Calculated properties

SiO2 on the polar faces of 4H-SiC (model 2), Si atom (bonded to 4 C at 1.80 to 1.91 Å; 1.8 Å from the defect's centre; 1.4 Å into the 4H-SiC from the interface at the C face (000-1) of 4H-SiC) at a C dangling bond (backed by three Si) (charge -1; 0.8 Å into the 4H-SiC from the interface at the C face (000-1) of 4H-SiC) in a stack by HSE06 ΔSCF (remark: atoms' shifts narrowly missed their lab check; one small model of the interface; the frozen core made Si's shifts 12% too large in test molecules) → core-level Si 2p binding-energy shift (relative to the same atom without the defect) -0.95 eV
SiO2-covered Si(110), Si atom (bonded to 4 O at 1.57 to 1.81 Å; 0.0 Å from the defect's centre; 4.0 Å into the amorphous SiO2 from the interface) at a Si dangling bond (backed by three O) (charge +1; 4.0 Å into the amorphous SiO2 from the interface) in a stack by r2SCAN ΔSCF on HSE06 geometries (remark: atoms' shifts narrowly missed their lab check; one small model of the interface; atoms move off their sites; a final state kept from drawing electrons into an empty level; the frozen core made Si's shifts 12% too large in test molecules) → core-level Si 2p binding-energy shift (relative to the same atom without the defect) 2.09 eV